## near-interface N vacancy in Si3N4/Si(111), 2.2 Å deep in the a-Si3N4 layer measured from interface 2, bonded to 3 Si
DFT (r2SCAN) results
remark: one site in one model; a metastable level in HSE06; the same calculation in HSE06 missed its lab check
defect level (+1/0) above EV of silicon: 0.65 eV

## Si(001) surface covered with SiO2, Si dangling bond (backed by three Si, a centre of the Pb family) near the interface, 1.0 Å deep in Si, measured from interface 1
HISS results
remark: one site in one model; one charge is only metastable; the same calculation in HSE06 failed its lab check
defect level (+1/0) above EV of silicon: -0.24 eV

## an O vacancy near the interface of HfO2/SiO2 on Si(001), 2.2 Å into the amorphous SiO2 from interface 4, the lower (001) face of Si against SiO2, at a site bonded to 2 Si
DFT (r2SCAN) results
remark: one site in one model; one charge is only metastable; a nearby site is lower; a lower state of another sort isn't counted; the same calculation in HSE06 missed its lab check
defect level (+2/+1) above EV of silicon: -0.98 eV

## near-interface O vacancy with incorporated H in the HfO2/Si(001) stack, 0.3 Å into the amorphous HfO2 from interface 1, the upper (001) face of Si against HfO2
hybrid DFT (HSE06) results
remark: one site in one model; one charge is only metastable; the passivant doesn't stay bonded at the defect; its depth differs with its charge; this method missed its lab check
defect level (+1/0) above EV of silicon: 1.76 eV
defect level (+1/-1) above EV of silicon: 1.19 eV

## Si dangling bond (three Si back bonds) near the interface of Hf0.5Zr0.5O2/SiO2/Si(001), distance from interface 4 0.7 Å, within Si, underside (001) face adjoining SiO2
HISS results
remark: one site in one model; the same calculation in HSE06 failed its lab check
defect level (+1/0) above EV of silicon: 0.00 eV
defect level (0/-1) above EV of silicon: 1.11 eV

## H interstitial near the Si(001) interface with Al2O3, 0.2 Å into the Si from interface 2, the lower (001) face of Si against Al2O3, bonded to 1 O at charge +1, bonded to 1 Si at charge -1
DFT (r2SCAN) results
remark: one site in one model; the same calculation in HSE06 missed its lab check
defect level (+1/-1) above EV of silicon: 0.38 eV

## interstitial H near the interface of Si4O5N2 on Si(001), 0.1 Å into the Si from interface 1, bonded to 1 N at charge +1, bonded to 1 Si at charge -1
HISS results
remark: one site in one model; a metastable level in HSE06; the same calculation in HSE06 missed its lab check
defect level (0/-1) above EV of silicon: 1.14 eV